Calculated properties

1. C2/c Cu6Sn5(110) on Fm-3m CaSe(100): r²SCAN+rVV10 (remark: this method failed a lab check: work of separation) work of separation 0.728 J m-2
2. P-6m2 NbN(10-12) on I-4 ZnAl2Te4(100): r²SCAN+rVV10 (remark: this method failed a lab check: work of separation) work of separation 1.99 J m-2
3. P-43m Cu3VS4 (110) covered by Cmc21 Si2N2O (110): r²SCAN+rVV10 with HSE06 band edges valence-band edge of Si2N2O above that of Cu3VS4 -1.41 eV, conduction-band edge of Si2N2O above that of Cu3VS4 3.24 eV
4. R-3 Ba2BiSbO6 (10-14) covered by Pnnm In4Se3 (010): r²SCAN+rVV10 with HSE06 band edges valence-band edge of In4Se3 above that of Ba2BiSbO6 1.02 eV, conduction-band edge of In4Se3 above that of Ba2BiSbO6 -1.05 eV
5. F-43m NdPdBi (100)/Fm-3m PbSe (100) interface: r²SCAN+rVV10 work of separation 0.851 J m-2, minimum distance across the interface d_min 2.58 angstrom, interfacial dipole 0.203 eV
6. Fm-3m HfN (100)/Im-3m Mo (100) interface: r²SCAN+rVV10 work of separation 5.98 J m-2, minimum distance across the interface d_min 2.21 angstrom, Φ(HfN) − Φ(Mo) -1.69 eV
7. FeNiTe4 in bilayer form: r²SCAN+rVV10 (remark: this method failed a lab check: work of separation) work of separation 0.492 J m-2
8. monolayer SnS2 on Ti3C2Cl2: r²SCAN+rVV10 work of adhesion W_adh for rigid separation 0.233 J m-2, out-of-plane spacing between the 2D layer and the electrode 3.36 angstrom, contact work function 4.50 eV, ΔE_vac on adding the sheet 0.697 eV
9. P63/mmc Ti3AlC2(0001) on P63/mmc MoS2(0001): r²SCAN+rVV10 with HSE06 band edges (remark: this method failed a lab check: a barrier's change between two metals on one substrate) Schottky barrier to the conduction band 0.515 eV, Schottky barrier to the valence band 0.931 eV
10. CaI2 on SbI3: HSE06 with r²SCAN's spin-orbit shift calculated bandgap of SbI3 2.42 eV, calculated bandgap of CaI2 4.65 eV
11. CoTe2 in bilayer form: r²SCAN+rVV10 normal stiffness per unit area 108 GPa/nm, shear-mode force constant per unit area 25.0 GPa/nm, interlayer distance between facing atomic planes 2.91 angstrom
12. Ia-3 Dy2O3 (110)/Fm-3m ZrO2 (110) interface: r²SCAN+rVV10 work of separation 3.28 J m-2, minimum distance across the interface d_min 2.09 angstrom, interfacial dipole -0.950 eV